| crystal | space group | case | method | remark | result |
|---|---|---|---|---|---|
| GeSSe | C2 | neutral lithium in an interstitial position, 36-site supercell, all Δμ = 0 relative to the elemental phases | SevenNet-l3i5+D3(BJ) (machine-learned potential) | - | energy of formation -2.1 eV |
| TiSe2 | - | two-dimensional (2D) nanosheet, at an in-plane biaxial strain of +3% | PBEsol | - | a 3.564 angstrom; geometric thickness (center to center of the outermost atoms) 3.015 angstrom |
| Sc2F3Br3 | R3 | two-dimensional (2D) nanosheet, 1-layer slab | PBE+D3(BJ) | - | heat of formation -2.8 eV/atom |
| TiNbO4 | I-4m2 | (100) surface, 7.8 Å film | PBEsol | - | near-Fermi-level density of states (DOS, window half-width ≈ 0.2 eV) 0.177 states/eV per atom |
| Al3P2As(100) surface | Imm2 | d_slab = 5.9 Å | PET-OMAD-S (machine-learned potential) | - | surface energy per unit area 1.0 J/m^2 |
| TiAl2 | I41/amd | - | PBEsol | - | heat of formation -0.4 eV/atom |
| ordered Zr0.5Ti0.5S | P4mm | - | RPBE | doubtful: it includes the strain energy of another functional's geometry | heat of formation -1.2 eV/atom |
| bulk Janus 3R-MoSSe | - | - | PET-OMat-S+D3(BJ) (machine-learned potential) | - | heat of formation -0.8 eV/atom |
| MoVS4 | Pmma | - | LDA | - | atomic volume 16 Å3/atom |
| cubic perovskite KTaO3 | - | neutral potassium monovacancy, 35-atom simulation cell | PBE | - | total spin magnetic moment of the cell 0.991 Bohr magnetons; max. atomic spin moment ms 0.053 Bohr magnetons |
| HfSnS4 | - | Cl substituting for S (next to 2 Hf and 1 Sn) in a sheet, 12.5% Cl | PBEsol | - | geometric thickness (center to center of the outermost atoms) 3.066 angstrom; average nearest-neighbor distance at the 3-coordinate dopant site 2.732 angstrom; relative change in area per atom 2.923 % |
| SnSi3 | C2/m | (110) surface, 11.6 Å film, hydrogen-capped | r2SCAN | - | surface formation energy with respect to the bulk and H2 molecules 0.252 J/m^2 |
| alpha-GaGeTe | - | two-dimensional (2D) nanosheet, 2-layer | SevenNet-0+D3(BJ) (machine-learned potential) | - | cleavage energy Ecl 0.3 J/m^2 |
| In3PAsSb(11-20) surface | P3m1 | d_slab = 8.7 Å | PBEsol | - | average nearest-neighbor distance 2.604 angstrom; extent of the slab's atomic coordinates along the surface normal 7.672 angstrom; minimum interatomic distance 2.517 angstrom |
| ReSTe | I-4m2 | neutral tellurium on the rhenium site, 24-site supercell, all Δμ = 0 relative to the elemental phases | PBE | doubtful: it includes the strain energy of another functional's geometry | energy of formation 4.7 eV |
| TiAs(11-20) surface | P63/mmc | d_slab = 3.7 Å | PBE | - | near-Fermi-level density of states (DOS, window half-width ≈ 0.2 eV) 0.691 states/eV per atom |